Simulation summary

Rb2Al2Se3S in P1 by MACE-MPA-0 (machine-learned potential) -> mean atomic volume 32 Å³/atom
Nb7C2N5 in Immm, Immm order with 48% unlike pairs by r2SCAN -> mean atomic volume 11 Å³/atom
Hg2SeTe in I-42m by PBEsol -> mean atomic volume 32 Å³/atom
HfSnS2Te2 in P-3m1, (0001)-plane biaxial strain: -2% by r²SCAN+D3(BJ) -> mean atomic volume 26 Å³/atom